[N12] 2H-niobium diselenide [P6₃/mmc], hafnium-on-niobium substitution, 1 of 8 replaced (remark: doubtful: it includes the strain energy of another functional's geometry): substitutional energy = -0.28 eV
[DFT (PBEsol)] barium cobalt nickel oxide (BaCo₃NiO₈) [R3̄m], copper-on-nickel substitution, 1 of 4 replaced: net spin magnetic moment per cell = 7 μB, maximum spin magnetic moment on a single atom = 0.849 μB
[DFT (PBEsol)] A15 Ta₃Pt, neutral vacant tantalum site, 32-atom supercell, Ta-rich conditions: E_form = 2.39 eV
[DFT (r2SCAN)] Sc₃BiSeS₅ [P2₁/m]: density = 4.493 g/cm³, mean nearest-neighbor separation = 2.620 Å, a = 10.83 Å, b = 3.850 Å, length of lattice vector c = 10.95 Å, lattice parameter β (conventional cell) = 109.4 °